First-principles data

With PBEsol on HSE06 geometries, we obtain for a barium-for-hafnium substitution adjacent to a sulfur-for-oxygen substitution in monoclinic hafnium(IV) oxide (space group P2$_{1}$/c) (charge +1, spin 1/2, on the O site with 3 Hf at a mean 2.08 Å, about C1 symmetry, nucleus: O with 1 S at 2.02 Å and 3 Hf at 2.14 to 2.22 Å, 2.02 Å from the atom with the most spin) (remark: this charge is never the stable one) a ¹⁷O A$_{iso}$ of -28.7 MHz, an axial component of the ¹⁷O hyperfine tensor, (A∥ − A$_{iso}$)/2 of -25.7 MHz, a ¹⁷O quadrupolar coupling constant C$_{Q}$ of -3.58 MHz and a site spin magnetisation (Voronoi-cell integration) of 0.161 electrons. Calculations on a silicon-for-zirconium substitution adjacent to an oxygen vacancy in monoclinic zirconium(IV) oxide (space group P2$_{1}$/c) (charge -1, spin 1/2, on the O site with 3 Zr at a mean 2.09 Å, about C1 symmetry, nucleus: O with 3 Zr at 2.06 to 2.12 Å, 2.89 Å from the atom with the most spin) with r2SCAN on HSE06 geometries (remark: in a test radical the isotropic part was over 25% off the all-electron value) yield a ¹⁷O A$_{iso}$ of -33.8 MHz and an axial component of the ¹⁷O hyperfine tensor, (A∥ − A$_{iso}$)/2 of -3.37 MHz. With HSE06, we obtain for a calcium-for-aluminum substitution adjacent to a nitrogen-for-oxygen substitution in sapphire (aluminum(III) oxide) (charge -1, spin 1/2, about C1 symmetry, nucleus: O with 4 Al at 1.85 to 1.99 Å, 2.59 Å from the atom with the most spin) a ¹⁷O A$_{iso}$ of -13.5 MHz, an axial component of the ¹⁷O hyperfine tensor, (A∥ − A$_{iso}$)/2 of -6.89 MHz, a ¹⁷O quadrupolar coupling constant C$_{Q}$ of 2.39 MHz, an EFG asymmetry parameter η of 0.53, a site spin magnetisation (Voronoi-cell integration) of 0.038 electrons and a N$_{s}$↑ − N$_{s}$↓ in the atom's PAW sphere of 0.002 electrons.